DFT results

compound; system; method; remark; result
amorphous In-Ga-Zn-O (In:Ga:Zn = 1:4:1); "O atom (bonded to 2 In and 2 Ga; 3.65 Å from the defect) at interstitial H (charge +1; as a hydroxyl; nearest metals Ga at 2.4 Å, Ga at 2.4 Å, Ga at 2.7 Å, In at 3.1 Å and Ga at 3.1 Å)"; r²SCAN; "such values missed their lab check; a learned potential made the glass"; "¹⁷O C_Q -2.65 MHz; η_Q 0.89"
hydroxylated wurtzite ZnO(0001), with 5.6 bridging OH per nm²; "surface O atom (bonded to H and Zn; accepting an H bond from O; 0.6 Å above the adsorbate-free surface's top heavy atom) beside the adsorbed product of the step OH* + H2O2 → OOH* + H2O, coverage 0.92 per nm²"; r2SCAN ΔSCF on r2SCAN+rVV10 geometries; "the slab has an unscreened polarization field; the slab's own field lowers the top's lines by roughly 0.2 eV against the substrate's; the product may have lower forms"; "O 1s BE (vs. E_vac of the adsorbate-free surface, one-point calibration to experiment) 534.25 eV; oxygen 1s core-electron binding energy shift (ΔCEBE) from the same level in the substrate 0.98 eV; initial-state O 1s chemical shift referenced to the substrate signal -0.38 eV"